Calculated properties

| Crystal | Symmetry | System | Method | Remark | Result |
|---|---|---|---|---|---|
| Ba$_{3}$MgY$_{3}$Se$_{8}$ | R$\bar{3}$m | - | r2SCAN+SOC | - | near-Fermi-level density of states (DOS, window half-width ≈ 0.4 eV) 0.217 states/eV per atom |
| Zr$_{3}$IrN | Cmcm | neutral $\mathrm{V_{Zr}}$ (14-fold site), 30-atom simulation cell | MS0 | - | near-Fermi-level density of states (DOS, window half-width ≈ 0.4 eV) 0.650 states/eV per atom |
| Ca$_{2}$Rh$_{3}$Ni | R$\bar{3}$m | neutral $\mathrm{C_{i}}$, 24-atom simulation cell | vdW-DF | - | near-Fermi-level density of states (DOS, window half-width ≈ 0.4 eV) 0.699 states/eV per atom |
| Ba$_{3}$ZrRu$_{2}$O$_{9}$ | P6$_{3}$/mmc | $\mathrm{Cl_{O}}$ (next to 2 Ru), 1 in every 18 substituted | GGA-PBEsol | - | near-Fermi-level density of states (DOS, window half-width ≈ 0.4 eV) 0.460 states/eV per atom |
| ordered MoGe$_{0.75}$Si$_{1.25}$ | P4mm | neutral $\mathrm{V_{Si}}$ (site 2 of 5), 48-atom simulation cell | HSEsol | - | near-Fermi-level density of states (DOS, window half-width ≈ 0.4 eV) 0.218 states/eV per atom |
| MgTi$_{2}$O$_{4}$ | R3m | $\mathrm{S_{O}}$ (site 4 of 4), 1 in every 16 substituted | HSE | doubtful: the cells may differ in a second way, such as a distortion that only some of them made, so their differences needn't come from the stated change | near-Fermi-level density of states (DOS, window half-width ≈ 0.4 eV) 0.141 states/eV per atom |
| La$_{8}$Si$_{5}$As | I$\bar{4}$ | neutral $\mathrm{V_{Si}}$ (site 1 of 2), 28-atom simulation cell | GGA-PBEsol | - | near-Fermi-level density of states (DOS, window half-width ≈ 0.4 eV) 0.811 states/eV per atom |
| HfAg3S4 | P-43m | Zr substituting for Hf, 1 in 4 | r2SCAN+SOC | - | near-Fermi-level density of states (DOS, window half-width ≈ 0.4 eV) 0.687 states/eV per atom |
| Mo$_{2}$Ge$_{3}$ | C2/m | neutral $\mathrm{Mo_{i}}$, 30-atom simulation cell | r2SCAN+D3(BJ) | - | near-Fermi-level density of states (DOS, window half-width ≈ 0.4 eV) 0.458 states/eV per atom |
| Rh$_{2}$Pd$_{7}$ | P$\bar{3}$1m | - | HSE | - | near-Fermi-level density of states (DOS, window half-width ≈ 0.4 eV) 1.236 states/eV per atom |
| CaMgIn | P31m | neutral Mg-on-In antisite (next to 3 Ca and 6 Mg), 27-atom cell | DFT-LDA | - | near-Fermi-level density of states (DOS, window half-width ≈ 0.4 eV) 0.590 states/eV per atom |
| AlIn3N3As | Pm | - | HSE | - | near-Fermi-level density of states (DOS, window half-width ≈ 0.4 eV) 0.055 states/eV per atom |
| Ti$_{5}$Co$_{6}$Cu | C2/m | neutral $\mathrm{V_{Co}}$ (14-fold site), 24-atom simulation cell | MS-PBEl | - | near-Fermi-level density of states (DOS, window half-width ≈ 0.4 eV) 0.762 states/eV per atom |
| IrCoNi$_{2}$Al$_{4}$ | R$\bar{3}$m | neutral $\mathrm{Ni_{Ir}}$, 32-atom simulation cell | r2SCAN+rVV10 | - | near-Fermi-level density of states (DOS, window half-width ≈ 0.4 eV) 0.354 states/eV per atom; spin polarization near the Fermi level -14.35 %; total spin moment per cell 6.913 μB; maximum site-projected spin moment 1.273 μB |
| ScAu4Zn2Al | R-3m | neutral Sc vacancy, 32-atom cell | r²SCAN | - | near-Fermi-level density of states (DOS, window half-width ≈ 0.4 eV) 0.333 states/eV per atom |
| Ca$_{2}$RhPdSn$_{4}$ | Amm2 | - | HSE | - | near-Fermi-level density of states (DOS, window half-width ≈ 0.4 eV) 0.315 states/eV per atom |